When a (11-20)-cut slab of HgGeS (~9 Å thick, outermost Ge replaced by Si) is calculated with SOGGA, the computed bandgap energy is 0.50 eV.
When Pd3Au3Ga2 (10-10) (P-62m, hexagonal) (t_film = 12.2 Å) is calculated with r2SCAN, the D(E) averaged from about 0.2 eV below to about 0.2 eV above EF is 0.394 states/eV per atom.
When TaNbMoS5Se (P1, triclinic) is calculated with r2SCAN+D3(BJ), the enthalpy of formation is -1.15 eV/atom.
When a sheet of In2Ga4Te5Se is calculated with PBEsol (remark: doubtful), the valence band maximum below the vacuum level is 5.08 eV.
We ran PBEsol on a (11-20)-cut slab of KScSe2 (~14 Å thick, indexed on the ordered crystal's axes) and found that its unit cell dimension a is 6.796 Å, its lattice parameter b is 7.670 Å, its nearest-neighbor distance averaged over all atoms is 2.762 Å and its geometric thickness (center to center of the outermost atoms) is 12.55 Å.
When CaMg2Cu2 (P-1, triclinic) is calculated with MACE-MPA-0 (machine-learned potential), the atomic volume is 21.8 Å3/atom.
We ran PET-OMat-S (machine-learned potential) on Mg substituting for Ti (12-fold site) in Ti6CuGa2 (P-62m) (1 in 18) and found that its ΔE_sub is 0.38 eV.
We ran HSE06 on the (11-20) surface of Ti2GeN (R-3m) (4.5 Å film) and found that its E_vac − EF is 3.24 eV.
When Ta3TiVC5 (I4mm, tetragonal) is calculated with r2SCAN, the unit cell dimension a is 3.107 Å and the unit cell dimension c is 21.90 Å.
We ran r2SCAN on neutral Ti on the Zn site (TiZn) in Ti4ZnN2 (Cmcm, orthorhombic) (42-atom cell, μi = μi(pure element)) and found that its defect formation enthalpy ΔHf is 2.11 eV.
We ran PBEsol on TaNbSi (Fmmm, orthorhombic) and found that its atomic volume is 15.9 Å3/atom.
We ran PBEsol on CdHg5S3Se3 (Cm, monoclinic) and found that its enthalpy of formation is -0.24 eV/atom.
When a neutral Zn vacancy in Zn2Ga3Al6 (R-3m) (44-atom cell, from the pure elements) is calculated with r2SCAN, the defect formation enthalpy ΔHf is 0.41 eV.
When Mg5Zn (110) (P4/mmm, tetragonal) (t_film = 4.5 Å) is calculated with LDA, the E_vac − EF is 3.77 eV.
We ran PBEsol on a neutral Yb vacancy in YbCu4In (F-43m) (24-atom cell) (remark: doubtful: the average over energy may be far from the value at the Fermi level itself, and can even change the other way) and found that its D(E) averaged from about 0.4 eV below to about 0.4 eV above EF is 1.553 states/eV per atom.
When a Fe-for-Cr substitution (FeCr) (site 2 of 5) in Nb3Cr5N4 (P4mm, tetragonal) (1 out of 20) is calculated with r2SCAN (remark: doubtful), the D(E) averaged from about 0.4 eV below to about 0.4 eV above EF is 0.340 states/eV per atom, the spin polarization ratio near the Fermi energy is -5.38 %, the cell spin magnetic moment is 8.468 μ_B and the maximum site-projected spin moment is 2.528 μ_B.
When a neutral vacancy on the Zn sublattice (VZn) (5-fold site) in Y2AuZn5 (P21/m, monoclinic) (32-atom cell, μi = μi(pure element)) is calculated with r2SCAN+SOC (remark: doubtful: it includes the strain energy of another functional's geometry), the defect formation enthalpy ΔHf is 1.26 eV.
We ran r2SCAN on CsRbAuP (010) (Ama2, orthorhombic) (t_film = 11.4 Å) and found that its computed bandgap energy is 0.00 eV.
We ran r2SCAN on Ti6CoNi5 (C2/m, monoclinic) and found that its average nearest-neighbor distance around Co (CN = 11) is 2.665 Å and its average nearest-neighbor distance around Ni (CN = 11) is 2.652 Å.
When LiNbO2 (11-20) (R3m, rhombohedral) (t_film = 5.8 Å) is calculated with HSE06, the nearest-neighbor distance averaged over all atoms is 1.951 Å, the separation of the film's two opposite outermost atomic planes is 4.228 Å and the minimum interatomic distance is 1.907 Å.
When a N-for-O substitution (NO) (4-fold site) in La4Zr3O12 (R-3, rhombohedral) (1 out of 24) is calculated with HSE06, the computed width of the largest electronic gap close to EF is 2.170 eV, the computed HOMO-LUMO energy gap ΔEHL is 2.099 eV, the cell spin magnetic moment is 1 μ_B and the maximum site-projected spin moment is 0.714 μ_B.
When RbNaO (100) (P4/nmm, tetragonal) (t_film = 6.1 Å) is calculated with WC (remark: doubtful: it includes the strain energy of another functional's geometry), the surface formation energy is 0.38 J m-2.
We ran HSE06 on a Pb-for-In substitution (PbIn) in ordered In0.25Ga0.25Al0.5Sb (I-4, tetragonal) (1 out of 5) (remark: doubtful: it includes the strain energy of another functional's geometry) and found that its ΔE_sub is 1.29 eV.
We ran r2SCAN+D3(BJ)-ATM on Ca2HgBr6 (C2/m, monoclinic) and found that its enthalpy of formation is -1.90 eV/atom.